Computed values

HfNbCN in P3m1, No. 156, with the lattice vectors of VNbCN by DFT-PBE -> in-plane ρ$_0$ × λ (⊥ c) 25.06 10⁻¹⁶ Ω m², ρ$_{0λ}$ along c 14.15 10⁻¹⁶ Ω m²
Co2NF in P-4m2, at 5 GPa by DFT-PBEsol -> average DOS within approximately ±0.2 eV of the Fermi level 0.445 states/eV per atom, average v$_F$ 1.936 10⁵ m/s